Relaxed structures from a DFT study of interstitial H near the interface of amorphous SiO2 on β-Ga2O3(010)

They can include metastable forms and reference structures, such as a clean host or a free molecule. Learned potentials proposed many of the starting structures, and made any amorphous part.

A periodic cell (Ga128O352Si80), relaxed in HSE06:
560
Lattice="9.5114 11.2917 0 -14.9839 11.2917 0 0 0 24.9266" pbc="T T T"
O 1.216 3.107 0.117
O -1.52 14.399 0.117
O -2.306 2.741 0.441
O -3.492 5.14 0.352
O -5.042 14.033 0.441
O -6.229 16.431 0.352
Ga -5.52 5.101 0.534
Ga -2.476 6.747 0.491
O -4.631 10.508 0.524
O 7.616 10.508 0.524
Ga -8.257 16.392 0.534
Ga -5.213 18.039 0.491
Ga 0.222 4.546 0.574
Ga -2.514 15.838 0.574
Ga -10.871 12.198 0.682
Ga 1.376 12.198 0.682
O -7.644 7.04 0.787
O 4.603 7.04 0.787
O -3.845 8.082 0.782
O -8.243 9.623 0.807
O 4.004 9.623 0.807
O -8.868 12.654 0.83
O 3.38 12.654 0.83
O -9.73 15.47 0.786
O 2.518 15.47 0.786
O -6.581 19.374 0.782
O 1.129 6.1 0.897
O -1.607 17.391 0.897
O 0.497 8.78 0.973
Ga -6.664 10.399 0.994
Ga 5.583 10.399 0.994
Ga -14.405 11.237 1.018
Ga -2.157 11.237 1.018
O -12.765 11.966 1.027
O -0.518 11.966 1.027
O -2.239 20.072 0.973
Ga 2.886 6.419 1.22
Ga 0.15 17.711 1.22
O -1.509 6.821 2.06
O -4.246 18.112 2.06
O -0.716 4.142 2.172
Ga 0.41 7.455 2.216
Ga -9.331 9.557 2.228
Ga 2.917 9.557 2.228
O -2.24 9.809 2.195
O -3.452 15.433 2.172
Ga -2.326 18.747 2.216
O -4.976 21.101 2.195
O 0.007 1.196 2.32
O -5.323 5.907 2.279
O -2.73 12.488 2.32
Ga -10.526 15.131 2.311
Ga 1.721 15.131 2.311
O -8.059 17.199 2.279
Ga -2.493 3.422 2.393
Ga -6.582 7.226 2.399
Ga 5.666 7.226 2.399
O -5.907 8.949 2.365
O 6.34 8.949 2.365
O -10.454 10.963 2.361
O 1.793 10.963 2.361
Ga -7.888 12.846 2.409
Ga 4.36 12.846 2.409
O -11.201 13.424 2.376
O 1.047 13.424 2.376
O -7.142 14.532 2.382
O 5.105 14.532 2.382
Ga -5.229 14.714 2.393
O 3.169 5.152 2.512
O -9.813 7.731 2.498
O 2.434 7.731 2.498
Ga -3.98 9.094 2.493
O -6.624 11.502 2.51
O 5.623 11.502 2.51
Ga -13.092 13.068 2.48
Ga -0.845 13.068 2.48
O 0.433 16.444 2.512
Ga -6.716 20.385 2.493
Ga 0.281 4.317 3.74
O -3.001 4.836 3.738
Ga -2.367 6.58 3.71
Ga -1.084 9.946 3.711
Ga -2.455 15.609 3.74
O -5.737 16.128 3.738
Ga -5.103 17.872 3.71
Ga -3.821 21.238 3.711
Ga -1.012 0.904 3.79
O -2.22 2.277 3.83
O 1.532 2.984 3.849
Ga -5.007 4.587 3.76
O 0.871 6.069 3.84
O 0.03 8.511 3.785
O -8.285 9.653 3.839
O 3.963 9.653 3.839
Ga -3.748 12.196 3.79
O -4.956 13.569 3.83
O -1.204 14.276 3.849
Ga -7.743 15.879 3.76
O -1.865 17.361 3.84
O -2.706 19.803 3.785
O -7.517 6.949 3.927
O 4.731 6.949 3.927
O -3.638 7.902 3.858
Ga -6.466 10.228 3.943
Ga 5.782 10.228 3.943
O -4.423 10.453 3.872
O 7.824 10.453 3.872
O -12.705 11.7 3.896
O -0.457 11.7 3.896
Ga -10.675 11.983 3.887
Ga 1.572 11.983 3.887
O -8.862 12.617 3.929
O 3.385 12.617 3.929
O -9.566 15.296 3.893
O 2.681 15.296 3.893
O -6.374 19.194 3.858
Ga 2.876 6.343 4.01
Ga 0.14 17.635 4.01
O -0.044 1.1 5.347
O -0.692 4.06 5.283
O -5.231 5.713 5.343
O -1.456 6.737 5.302
Ga 0.369 7.363 5.35
O -2.05 9.724 5.301
O -2.78 12.392 5.347
O -7.222 14.495 5.349
O 5.025 14.495 5.349
O -3.428 15.352 5.283
O -7.967 17.005 5.343
O -4.193 18.029 5.302
Ga -2.367 18.655 5.35
O -4.786 21.015 5.301
Ga -2.523 3.454 5.354
Ga -6.467 7.062 5.438
Ga 5.781 7.062 5.438
O -9.895 7.638 5.41
O 2.353 7.638 5.41
O -5.897 8.849 5.375
O 6.351 8.849 5.375
Ga -3.89 9.114 5.387
Ga -9.268 9.4 5.359
Ga 2.98 9.4 5.359
O -10.504 10.753 5.399
O 1.744 10.753 5.399
Ga -7.848 12.752 5.444
Ga 4.4 12.752 5.444
Ga -13.197 13.008 5.352
Ga -0.949 13.008 5.352
O -11.217 13.285 5.382
O 1.031 13.285 5.382
Ga -5.259 14.745 5.354
Ga -10.583 15.05 5.422
Ga 1.665 15.05 5.422
Ga -6.626 20.406 5.387
O 3.159 5.121 5.454
O -6.649 11.366 5.458
O 5.599 11.366 5.458
O 0.423 16.413 5.454
O -2.271 2.206 6.811
O 1.544 2.884 6.832
Ga 0.326 4.248 6.8
O -3.017 4.732 6.812
Ga -2.467 6.507 6.83
O -3.664 7.897 6.836
O -5.007 13.498 6.811
O -1.192 14.175 6.832
Ga -2.411 15.54 6.8
O -5.753 16.024 6.812
Ga -5.203 17.799 6.83
O -6.4 19.189 6.836
Ga -1.046 0.86 6.862
Ga -5.018 4.495 6.858
O 0.902 6.002 6.888
O 0.119 8.48 6.904
O -8.293 9.557 6.917
O 3.954 9.557 6.917
Ga -1.057 9.877 6.854
Ga -6.442 10.125 6.914
Ga 5.806 10.125 6.914
O -4.411 10.401 6.879
O 7.837 10.401 6.879
O -12.688 11.653 6.896
O -0.441 11.653 6.896
Ga -10.714 11.909 6.924
Ga 1.534 11.909 6.924
Ga -3.783 12.151 6.862
O -8.898 12.499 6.931
O 3.349 12.499 6.931
Ga -7.755 15.786 6.858
O -1.834 17.294 6.888
O -2.618 19.772 6.904
Ga -3.793 21.169 6.854
Ga 2.919 6.272 6.981
O -7.463 6.857 6.963
O 4.785 6.857 6.963
O -9.603 15.212 6.975
O 2.644 15.212 6.975
Ga 0.183 17.564 6.981
Ga -2.499 3.329 8.318
O -0.67 3.954 8.306
Ga -3.911 9.08 8.345
Ga -13.203 12.975 8.292
Ga -0.955 12.975 8.292
O -7.239 14.372 8.322
O 5.009 14.372 8.322
Ga -5.235 14.621 8.318
O -3.406 15.246 8.306
Ga -6.647 20.372 8.345
O -0.014 0.983 8.38
O -5.146 5.675 8.382
O -1.494 6.633 8.391
Ga 0.353 7.235 8.429
O -9.902 7.583 8.42
O 2.345 7.583 8.42
O -5.921 8.814 8.397
O 6.326 8.814 8.397
O -2.056 9.63 8.386
O -6.686 11.326 8.422
O 5.562 11.326 8.422
O -2.751 12.275 8.38
O -7.882 16.967 8.382
O -4.231 17.925 8.391
Ga -2.383 18.527 8.429
O -4.793 20.922 8.386
O 3.15 5.074 8.467
Ga -6.42 7 8.502
Ga 5.827 7 8.502
Ga -9.3 9.348 8.454
Ga 2.947 9.348 8.454
O -10.517 10.73 8.483
O 1.73 10.73 8.483
Ga -7.934 12.662 8.482
Ga 4.313 12.662 8.482
O -11.227 13.276 8.47
O 1.021 13.276 8.47
O 0.414 16.366 8.467
Ga -10.538 15.064 8.606
Ga 1.71 15.064 8.606
O -2.922 4.559 9.747
O -5.658 15.85 9.747
O -2.146 2.091 9.824
O 1.434 2.749 9.813
Ga 0.281 4.167 9.841
O -3.731 7.795 9.758
O -4.882 13.383 9.824
O -1.302 14.04 9.813
Ga -2.455 15.459 9.841
O -6.467 19.087 9.758
Ga -4.877 4.355 9.871
O 0.893 5.885 9.923
Ga -2.537 6.381 9.886
Ga -1.081 9.694 9.945
Ga -6.458 10.131 9.86
Ga 5.79 10.131 9.86
O -4.435 10.353 9.861
O 7.813 10.353 9.861
Ga -3.713 12.024 9.933
Ga 8.534 12.024 9.933
Ga -7.613 15.647 9.871
O -1.843 17.177 9.923
Ga -5.273 17.673 9.886
Ga -3.817 20.986 9.945
Ga 2.892 6.279 9.973
O -7.459 6.87 9.993
O 4.788 6.87 9.993
O -0.064 8.215 10.019
O -8.312 9.594 9.978
O 3.935 9.594 9.978
O -12.712 11.466 9.973
O -0.464 11.466 9.973
Ga -10.787 11.973 9.97
Ga 1.46 11.973 9.97
O -8.967 12.488 10.006
O 3.28 12.488 10.006
Ga 0.155 17.571 9.973
O -2.8 19.507 10.019
O -9.456 15.399 10.067
O 2.792 15.399 10.067
O -7.117 14.373 11.216
O 5.131 14.373 11.216
Ga -2.514 3.176 11.298
O 3.493 5.042 11.337
O -9.868 7.539 11.323
O 2.38 7.539 11.323
Ga -4.122 8.741 11.299
Ga -13.221 12.911 11.262
Ga -0.973 12.911 11.262
Ga -5.25 14.468 11.298
O 0.757 16.334 11.337
Ga -6.858 20.032 11.299
O -0.644 3.806 11.424
Ga -6.937 5.733 11.36
O -5.006 5.703 11.387
O -2.351 9.574 11.386
O -11.384 13.149 11.409
O 0.864 13.149 11.409
O -3.38 15.097 11.424
Ga -9.673 17.025 11.36
O -7.742 16.995 11.387
O -5.087 20.866 11.386
O -5.937 9.161 11.5
O 6.31 9.161 11.5
O -6.834 11.408 11.483
O 5.413 11.408 11.483
O 0.059 0.807 11.591
Ga 0.586 7.141 11.644
Ga -9.185 9.192 11.583
Ga 3.063 9.192 11.583
O -2.677 12.098 11.591
Ga -8.001 12.842 11.556
Ga 4.247 12.842 11.556
Ga -2.15 18.432 11.644
O -2.394 6.16 11.69
O -5.131 17.452 11.69
O -10.639 10.355 11.824
O 1.608 10.355 11.824
Ga -11.536 14.789 12.19
Ga 0.712 14.789 12.19
O 1.642 3.139 12.544
Si -3.828 6.232 12.471
Si -2.258 10.755 12.493
O -1.095 14.431 12.544
Si -6.564 17.524 12.471
Si -4.994 22.047 12.493
Si -6.689 10.17 12.571
Si 5.559 10.17 12.571
O -0.062 8.476 12.713
O -2.799 19.768 12.713
Si 0.3 4.113 12.774
O 0.602 5.659 12.758
O -4.115 7.76 12.826
Si -2.436 15.404 12.774
O -2.134 16.95 12.758
O -6.852 19.052 12.826
O -2.424 2.31 12.896
O -12.963 11.049 12.867
O -0.715 11.049 12.867
O -5.16 13.602 12.896
O -8.089 9.547 12.975
O 4.159 9.547 12.975
Si -11.718 9.923 12.984
Si 0.53 9.923 12.984
O -9.07 12.846 12.985
O 3.177 12.846 12.985
O -7.154 6.248 13.119
O 5.094 6.248 13.119
O -3.218 10.434 13.704
O -10.384 15.038 13.726
O 1.863 15.038 13.726
O -5.954 21.725 13.704
O -3.739 5.289 13.772
O -5.814 10.654 13.812
O 6.433 10.653 13.812
O -6.475 16.581 13.772
O -0.382 3.459 14.077
O -3.118 14.751 14.077
Si -9.243 13.835 14.196
Si 3.004 13.835 14.196
Si -1.718 2.56 14.304
Si -4.455 13.852 14.304
Si -10.432 16.68 14.322
Si 1.815 16.68 14.322
O -11.216 9.97 14.519
O 1.032 9.97 14.519
O -7.896 14.576 14.578
O 4.351 14.576 14.578
Si -4.465 10.877 14.656
Si 7.782 10.877 14.656
O 3.007 5.534 14.806
O 0.27 16.825 14.806
O -1.448 1.125 15.023
Si -3.951 4.266 14.992
O -4.185 12.416 15.023
Si -6.687 15.557 14.992
O -2.647 3.403 15.312
O -5.383 14.695 15.312
O -9.891 13.101 15.451
O 2.356 13.101 15.451
O -6.719 5.444 15.576
O 1.285 7.483 15.602
O -9.455 16.736 15.576
O -1.451 18.774 15.602
Si -11.017 9.099 15.862
Si 1.23 9.099 15.862
O -4.575 9.932 15.942
O 7.673 9.932 15.942
Si 2.33 6.321 16.068
Si -0.406 17.612 16.068
O -4.305 5.007 16.371
O -5.208 7.419 16.426
O -7.042 16.299 16.371
O -7.944 18.711 16.426
O -9.61 9.547 16.509
O 2.638 9.547 16.509
O -7.088 9.242 16.56
O 5.16 9.242 16.56
Si -5.614 5.893 16.663
O -8.66 7.102 16.738
O 3.587 7.102 16.738
Si -8.35 17.184 16.663
Si -5.525 8.945 16.793
Si 6.723 8.945 16.793
O -12.135 9.459 16.973
O 0.113 9.459 16.973
Si -10.336 13.29 16.976
Si 1.911 13.29 16.976
O 1.643 5.258 17.106
O -11.856 12.763 17.062
O 0.392 12.763 17.062
O -1.093 16.55 17.106
Si -8.449 8.654 17.167
Si 3.799 8.654 17.167
O -10.263 14.848 17.416
O 1.985 14.848 17.416
O -9.386 12.461 17.985
O 2.861 12.461 17.985
O -6.131 5.592 18.171
O -8.867 16.884 18.171
O 0.824 1.858 18.304
O -1.912 13.15 18.304
O -1.7 2.101 18.38
O -5.308 9.121 18.363
O 6.939 9.121 18.363
O -4.436 13.393 18.38
O -3.441 10.935 18.475
O 8.807 10.935 18.475
Si -12.638 12.67 18.469
Si -0.391 12.67 18.469
O -6.984 13.269 18.531
O 5.263 13.269 18.531
Si 1.108 5.456 18.648
Si -12.284 9.661 18.574
Si -0.036 9.661 18.574
Si -1.628 16.747 18.648
O -0.501 5.369 18.743
Si -9.693 15.617 18.738
Si 2.555 15.617 18.738
O -3.237 16.66 18.743
O -8.551 8.634 18.787
O 3.697 8.634 18.787
Si -0.493 1.187 18.918
Si -3.229 12.479 18.918
O 1.611 6.945 18.967
O -1.196 8.651 19.025
O -12.705 11.156 18.967
O -0.457 11.156 18.967
O -1.125 18.236 18.967
O -3.932 19.942 19.025
Si -2.957 2.646 19.224
Si -8.445 13.021 19.18
Si 3.803 13.021 19.18
Si -5.693 13.938 19.224
O -2.826 4.249 19.323
O -5.563 15.54 19.323
O -10.935 9.424 19.429
O 1.313 9.424 19.429
Si -4.405 9.964 19.361
Si 7.842 9.964 19.361
O -11.865 13.608 19.522
O 0.383 13.608 19.522
Si -9.889 8.21 19.605
Si 2.358 8.21 19.605
O -8.875 14.529 19.611
O 3.372 14.529 19.611
O -10.868 16.082 19.732
O 1.379 16.082 19.732
O 1.627 4.426 19.793
O -1.109 15.717 19.793
Si -1.672 5.247 19.854
Si -4.409 16.539 19.854
O -2.415 6.641 20.099
O -5.151 17.932 20.099
Si -2.138 8.207 20.238
O -3.555 8.937 20.238
Si -4.874 19.499 20.238
O -6.291 20.229 20.238
Si 3.005 3.738 20.299
Si 0.269 15.029 20.299
O -5.317 10.832 20.366
O 6.93 10.832 20.366
O -8.525 12.008 20.421
O 3.723 12.008 20.421
O -0.556 1.149 20.553
O -3.292 12.44 20.553
O -5.68 13.401 20.752
O 6.568 13.401 20.752
O -9.582 7.841 21.128
O 2.666 7.841 21.128
Si -4.781 12.132 21.197
Si 7.467 12.132 21.197
O -0.99 4.836 21.279
O -3.727 16.128 21.279
O -1.445 8.6 21.637
O -4.181 19.891 21.637
Si -9.227 11.677 21.847
Si 3.021 11.677 21.847
O -10.742 12.22 21.834
O 1.506 12.22 21.834
O -11.761 14.688 21.863
O 0.487 14.688 21.863
O -9.012 10.113 22.174
O 3.236 10.113 22.174
Si -9.375 8.586 22.54
Si 2.873 8.586 22.54
Si -1.135 4.212 22.744
O -4.888 11.874 22.736
O 7.36 11.874 22.736
Si -3.871 15.503 22.744
O -0.256 2.862 22.837
Si -11.549 13.297 22.767
Si 0.699 13.297 22.767
O -2.993 14.154 22.837
O -2.719 3.847 22.946
O -5.455 15.138 22.946
O -8.438 12.52 22.972
O 3.81 12.52 22.972
O -13.072 12.739 22.965
O -0.824 12.739 22.965
O -8.151 7.739 23.234
O 4.096 7.739 23.234
Si -1.875 8.72 23.172
Si -4.612 20.011 23.172
O -10.705 8.434 23.444
O 1.543 8.434 23.444
O -3.415 9.311 23.368
O -6.151 20.603 23.368
Si 0.765 2.11 23.844
O -1.907 7.277 23.837
Si -1.972 13.402 23.844
O -4.644 18.569 23.837
O -0.843 9.708 23.919
O -3.579 20.999 23.919
O -5.871 6.256 24.05
O -8.607 17.548 24.05
O -0.826 5.019 24.109
O -3.562 16.31 24.109
Si -6.941 7.424 24.224
Si 5.306 7.424 24.224
O -10.91 13.494 24.203
O 1.337 13.494 24.203
O -6.009 8.797 24.285
O 6.238 8.797 24.285
Si -3.232 3.746 24.447
Si -7.964 12.881 24.426
Si 4.283 12.881 24.426
O -7.481 14.456 24.397
O 4.767 14.456 24.397
Si -5.968 15.037 24.447
O -0.147 0.887 24.514
Si -11.538 9.435 24.462
Si 0.709 9.435 24.462
O -10.702 10.773 24.477
O 1.546 10.773 24.477
O -2.883 12.179 24.514
Ga -4.779 12.259 24.464
Ga 7.468 12.259 24.464
Si -4.439 9.11 24.57
Si -7.176 20.401 24.57
O -6.641 11.965 24.779
O 5.607 11.965 24.779
